Computed values

formula	case	functional	remark	transition-state energy relative to that on the clean surface, both referenced to the gas phase [eV]
the reaction CH3CH2I* → CH3CHI* + H* on Mo(110) precovered with 2.3 (Cp) per nm²	1.75 nm² cell	rev-vdW-DF2	this method missed its lab check on clean surfaces' barriers; the clean surface's value is doubtful; only an estimate, as no saddle converged; a reactant or product has no intact minimum; the clean surface's cell may differ in width; further bonds break past the saddle	0.06
the reaction Ir(C2H4)2(acac)* → Ir(C2H4)(acac)* + C2H4* on Ir(111) precovered with 7.4 Si per nm²	1.61 nm² cell, acac: acetylacetonate	RPBE//rev-vdW-DF2	the surface itself rearranges; the clean surface's value is doubtful; it binds differently on the clean surface	-1.11
the reaction RhCp(CO)2* → Rh(CO)2* + (Cp)* on Rh(211) precovered with 11.2 H per nm²	1.78 nm² cell	RPBE//rev-vdW-DF2	only an estimate, as no saddle converged; the clean surface's value is doubtful	1.69
the reaction Ru(CH2CHCHCH2)(PhEt)* → Ru(cyclo[C(CH2CH2)CHCHCHCHCH])(CH2CHCHCH2)* + H* on Ru(10-15) precovered with 11.8 H per nm²	1.69 nm² cell, PhEt: ethylbenzene	optB88-vdW//rev-vdW-DF2	the same calculation in rev-vdW-DF2 missed its lab check on clean surfaces' barriers; it binds differently on the clean surface	1.96